Calculated properties

ZrCu2Zn [Fm-3m], (111) surface by r2SCAN => surface energy γ 1.94 J m-2
CsIr [Cmcm], (010) surface by PBE => surface energy γ 0.09 J m-2
RhF$_3$ (rhodium fluoride) [R-3c], (01-12)-oriented surface, a different cut by r²SCAN+rVV10 (remark: may be polar) => surface energy γ 1.51 J m-2
pyrite-type PdAs$_2$(110) by r2SCAN => surface energy γ 1.09 J m-2
CsLa$_2$Pa$_2$As$_5$ (cesium lanthanum protactinium arsenide) [R-3m], (0001)-oriented surface, a different cut by PBE => surface energy γ 0.52 J m-2
intermetallic YAu(111) [Cmcm] by r²SCAN+rVV10 => surface energy γ 1.25 J m-2
SrSn [Cmcm], (111) surface by r2SCAN => surface energy γ 0.52 J m-2
Sr2O(O2) [P4/mmm], (100) surface by r²SCAN+rVV10 (remark: perhaps lowered by a distortion) => surface energy γ 0.96 J m-2
CdBr (cadmium bromide) [I4/mmm], (105)-oriented surface by r²SCAN+rVV10 (remark: perhaps lowered by a distortion) => surface energy γ 0.22 J m-2
LaIrSi$_2$ (lanthanum iridium silicide) [Cmcm], (131)-oriented surface by r2SCAN => surface energy γ 1.33 J m-2
shandite-type Tl$_2$Pd$_3$S$_2$(0001) by r²SCAN+rVV10 => surface energy γ 0.53 J m-2
CaYCuI$_6$ (calcium yttrium copper iodide) [P312], (10-12)-oriented surface by r²SCAN+rVV10 (remark: perhaps lowered by a distortion) => surface energy γ 0.16 J m-2
intermetallic WAl$_{12}$(110) [Im-3] by r2SCAN => surface energy γ 1.18 J m-2
C15 Pd$_2$Sr(331) by r2SCAN => surface energy γ 1.07 J m-2
KNi2Ge2 [I4/mmm], (001) surface, another cut, no spin by r²SCAN+rVV10 => surface energy γ 0.71 J m-2
PdPtSi [Pnma], (210) surface by r2SCAN => surface energy γ 1.45 J m-2
TaMo [Pm-3m], (110) surface by r²SCAN+rVV10 => surface energy γ 3.22 J m-2
LiBa2Pt2 [Immm], (001) surface by PBE => surface energy γ 0.42 J m-2
BaRu$_2$Ge$_2$ (barium ruthenium germanide) [Fddd], (111)-oriented surface by PBE => surface energy γ 0.96 J m-2
intermetallic BaAuGa$_3$(001) [I4mm] by r2SCAN => surface energy γ 0.91 J m-2
BaRuGe$_3$ (barium ruthenium germanide) [I4mm], (112)-oriented surface by r2SCAN => surface energy γ 0.84 J m-2
intermetallic Y$_2$Ag(100) [Pnma] by r2SCAN => surface energy γ 1.21 J m-2
CsCl-type OsHf(110) by PBE => surface energy γ 2.56 J m-2
BaCaSi (barium calcium silicide) [Pnma], (101)-oriented surface by r²SCAN+rVV10 => surface energy γ 0.68 J m-2